First-principles data

LAK on r²SCAN+rVV10 geometries predicts that HfS2 (P-3m1) with Nb on 11.1% of the Hf sites (1.7×10²¹ cm⁻³) (bulk layered crystal, periodic array of neutral dopants, at the undoped r2SCAN+rVV10 lattice, no spin-orbit coupling) (remark: not checked against measurements; its carriers are neither clearly free nor bound) has a theoretical mean energy of the lowest majority-channel dopant-induced gap band relative to the valence-band maximum of 1.06 eV, a theoretical lower edge of the lowest majority-spin in-gap impurity band relative to the VBM of 0.87 eV, a theoretical top of the lowest majority-spin impurity band in the gap above the valence band edge of 1.30 eV, a fractional occupation of the lowest-energy majority-spin impurity band in the gap of 50 %, a Nb-projected weight of the lowest spin-majority gap impurity band of 63 % and a Nb neighbor projection of the lowest majority-spin in-gap impurity band of 17 %.

r²SCAN+rVV10 predicts that dicobalt hexacarbonyl tert-butylacetylene adsorbed on hydroxylated bixbyite In2O3(111), with 3.4 bridging OH per nm² (undissociated, 0.56 molecules/nm²) (remark: not checked against measurements; a bond of the surface opens) has an adsorption energy, defined as E(adsorbate/surface) − E(surface) − E(free adsorbate) of -1.27 eV.

DFT (r2SCAN) predicts that Se replacing S (Se_{S}) in molybdenite (MoS₂) (space group P6₃/mmc, no. 194) (2H phase, at the experimental lattice parameters, q = 0) (remark: such values missed their lab check, which had only other elements) has an initial-state Mo 3d core-level shift (CLS) in binding energy vs. pristine bulk, mean over 3 atoms 2.5 Å from the defect centre of -0.06 eV, an initial-state S 2p core-level shift (CLS) in binding energy vs. pristine bulk, mean over 7 atoms 3.2 Å from the defect centre of 0.00 eV, an initial-state S 2p core-level shift (CLS) in binding energy vs. pristine bulk, mean over 3 atoms 3.4 Å from the defect centre of 0.02 eV, an initial-state Mo 3d core-level shift (CLS) in binding energy vs. pristine bulk, mean over 2 atoms 4.0 Å from the defect centre of -0.01 eV and an initial-state S 2p core-level shift (CLS) in binding energy vs. pristine bulk, mean over 2 atoms 4.6 Å from the defect centre of -0.02 eV.

HSE06 on r²SCAN geometries predicts that the 98 O atoms in a-InGaZnO (In:Ga:Zn = 3:1:1) (pristine, quenched model 5) (remark: such values missed their lab check; a learned potential made the glass) has an average magnitude of the ¹⁷O quadrupole coupling constant C_Q over all O atoms of 3.62 MHz, a site-averaged magnitude of the ¹⁷O NMR quadrupolar coupling C_Q (47 sites with 3 metal atoms in the first coordination shell) of 4.96 MHz and a site-averaged magnitude of the ¹⁷O NMR quadrupolar coupling C_Q (51 sites with 4 metal atoms in the first coordination shell) of 2.38 MHz.

HSE06 on r²SCAN geometries predicts that a Zn atom (bonded to 4 O; 3.36 Å from the defect) at interstitial H (charge -1; as H on metal; nearest metals Ga at 1.6 Å, Zn at 1.8 Å, Ga at 3.0 Å, Ga at 3.1 Å and Ga at 3.2 Å) in amorphous GaZnO_x (Ga/Zn = 2/1) (remark: such values missed their lab check; a learned potential made the glass; usually not the lowest form at this charge; includes a lasting rearrangement of the glass) has a ⁶⁷Zn C_Q of 19.6 MHz.

HSE06 on r²SCAN geometries predicts that an O atom (bonded to 1 In, 1 Ga and 1 Zn; 2.98 Å from the defect) at interstitial H (charge -1; as H on metal; nearest metals Ga at 1.8 Å, Zn at 1.8 Å, Zn at 2.8 Å, In at 2.9 Å and Ga at 3.1 Å) in amorphous In-Ga-Zn oxide (In:Ga:Zn = 1:3:2) (remark: such values missed their lab check; a learned potential made the glass; usually not the lowest form at this charge) has a ¹⁷O quadrupolar coupling constant C_Q of 5.49 MHz.

r²SCAN ΔSCF on r²SCAN+rVV10 geometries predicts that a Ru atom (in HO4Ru; bonded to 4 O) of reacted RuO4 (turned into HO4Ru (with H from the slab, on Ge)) on Ge(100)-(2×1), with one OH and one H on each dimer, and every OH on the same side of the row (coverage 0.78 per nm²) (remark: not checked against measurements; other products may be lower; less sure, as electrons probably drifted into a level that the hole pulls down; less sure for a transition metal in a compound) has a Ru 3d5/2 BE shift from Ru with 4 bonded O neighbors in RuO₄ vapor of -8.42 eV and a Ru 3d5/2 final-state shift (screening part only) vs. Ru bonded to 4 O in RuO₄(g) of -2.37 eV.

TASK on r²SCAN geometries predicts that P6_3mc AlN with a substitutional Ge_Al concentration of 6.7×10²⁰ cm⁻³ (1.39% of Al sites) (neutral dopants in a periodic supercell, undoped r2SCAN lattice parameters, without SOC) (remark: not checked against measurements) has a theoretical center of gravity of the minority-spin in-gap impurity band relative to the valence-band maximum of 5.29 eV, a theoretical minimum energy E_min of the impurity-derived minority-spin gap states (vs. VBM) of 5.14 eV, a theoretical upper limit of the minority-spin band of impurity gap states above the valence-band maximum (VBM) of 5.34 eV, an occupancy of the minority-spin in-gap impurity band of 0.0 %, a degree of localisation on Ge of the minority-spin impurity band in the gap of 36 % and a combined contribution of the sites adjacent to the Ge dopant to the spin-minority defect band in the gap of 47 %.

hybrid DFT (HSE06) predicts that the As-Fe pair (As_{N}–Fe_{Ga}) in wurtzite GaN (Q = -1, S = 2, ~C1) has a total arsenic spin population of 0.05 electrons, a total iron spin population of 3.54 electrons, a total gallium spin population of 0.10 electrons and a total nitrogen spin population of 0.31 electrons.

r²SCAN+rVV10 gives the band of the Si-O stretch of O bonded to Hf and Si (mixed with the Hf-O stretch of O bonded to Hf and Si; one mode per cell) at the reacting site after the step O-HfCl3* + H2S → O-HfCl2(SH)* + HCl (earlier: HfCl4 binds at O-H and loses Cl as HCl) on α-cristobalite SiO2(101) with 4.9 single silanols per nm² (1.6 nm² cell) (remark: not checked against measurements; the product may have lower forms) an IR band intensity per simulation cell (electric field along the surface normal) of 300 km/mol.

binary-encounter-Bethe (BEB) theory on G0W0 levels//ωB97X-D3(BJ) predicts that gaseous SiH3(NEtMe) (name: (ethylmethylamino)silane) (remark: not checked against measurements) has a total cross section for ionization by electron impact at 10 eV of 0.197 Å², a total cross section for ionization by electron impact at 12 eV of 0.509 Å², a total cross section for ionization by electron impact at 15 eV of 2.06 Å², a total cross section for ionization by electron impact at 20 eV of 5.70 Å², a total cross section for ionization by electron impact at 30 eV of 11.0 Å² and a total cross section for ionization by electron impact at 50 eV of 15.0 Å².

rev-vdW-DF2 predicts that solid Zn3(C5H12N3)3(Et)3 (C5H12N3 has SMILES CN(C)C(=[N-])N(C)C) (molecular crystal, space group P-1, 2 formula units per primitive cell) has an average length of the Zn–N bonds of 1.993 Å, an average length of the Zn–C bonds of 1.985 Å, a smallest intermolecular H–H separation of 2.14 Å, a minimum intermolecular C–H distance of 2.73 Å, a smallest intermolecular C–C separation of 3.32 Å and a minimum intermolecular Zn–C distance of 3.78 Å.